Simulation summary

r2SCAN run on V2ReSi [Ama2] finished: ħω_p (intraband, unscreened) = 4.19 eV, energy of the lowest-lying plasmon = 22.38 eV, solar absorptance at zero transmittance = 39 %, luminous transmittance of a 10 nm thick film = 13 %, hyperbolic bandwidth = 0.00 eV, average interband dielectric loss factor ε″ over the 800–2500 nm band = 40
r2SCAN run on Pt5GeSb [P4/mmm] finished: ħω_p (intraband, unscreened) = 3.49 eV, unscreened plasma energy (minimum over polarisation directions) = 3.13 eV, energy of the lowest-lying plasmon = 21.66 eV, solar absorptance at zero transmittance = 41 %, luminous transmittance of a 10 nm thick film = 13 %, hyperbolic bandwidth = 0.00 eV
r2SCAN run on Mg6In2Ga [P-62m] finished: ħω_p (intraband, unscreened) = 5.40 eV, unscreened plasma energy (minimum over polarisation directions) = 3.93 eV, energy of the lowest-lying plasmon = 11.77 eV, Q_LSP (−ε′/ε″) at 633 nm = 0.61, solar absorptance at zero transmittance = 25 %, luminous transmittance of a 10 nm thick film = 9 %
r2SCAN run on CaIrSi2 [Cmcm] finished: ħω_p (intraband, unscreened) = 5.31 eV, unscreened plasma energy (minimum over polarisation directions) = 3.83 eV, energy of the lowest-lying plasmon = 17.44 eV, Q_LSP (−ε′/ε″) at 633 nm = 0.34, solar absorptance at zero transmittance = 42 %, luminous transmittance of a 10 nm thick film = 42 %